Compound & Case & Theory & Remark & Result \\
\hline
unsupported 5-cation-layer ZrO2 (111) slab cleaved from the monoclinic P21/c phase & with 1 HCl taken up on each face per 49 Å² cell & LDA on r²SCAN+rVV10 geometries & not checked against measurements; sensitive to the arrangement of H & magnitude of the difference between its faces' vacuum levels 0.00 eV \\
Ru(Me-amd)(CO) adsorbed on Ru(10-15) & Me-amd: N,N'-dimethylacetamidinate & rev-vdW-DF2 & - & shortest bond from adsorbate Ru to surface Ru 2.45 Å; shortest bond from adsorbate N to surface Ru 2.10 Å; shortest bond from adsorbate C to surface Ru 2.07 Å; Ru-N bond length within the adsorbate 2.17 Å; longest C-N bond length within the adsorbate 1.48 Å; C-C bond length within the adsorbate 1.50 Å \\
H/AlN(10-10) with 4.3 H atoms nm⁻² adsorbed on the originally clean surface & removal of one surface atom as NH3(g), 0.93 nm² cell & HSE06//r²SCAN+rVV10 & not checked against measurements; an upper bound & removal energy (at the easiest site found, with any ligands taken from the surface) 5.72 eV \\
gas-phase oxidative addition CoCp(CO) + NH3 → CoH(NH2)Cp(CO) & - & transition-state theory with Eckart tunneling on PBE0-D3(BJ)//ωB97X-D3(BJ) & the same calculation in ωB97M-V missed its lab check on rates; needs a change of spin, so may be far slower; may be far slower at low pressure & log10 of the rate constant in cm³ molecule⁻¹ s⁻¹ (100 °C, singlet path, high-pressure limit) -29.4; log10 of the rate constant in cm³ molecule⁻¹ s⁻¹ (200 °C, singlet path, high-pressure limit) -26.2; log10 of the rate constant in cm³ molecule⁻¹ s⁻¹ (300 °C, singlet path, high-pressure limit) -24.1; log10 of the rate constant in cm³ molecule⁻¹ s⁻¹ (400 °C, singlet path, high-pressure limit) -22.6 \\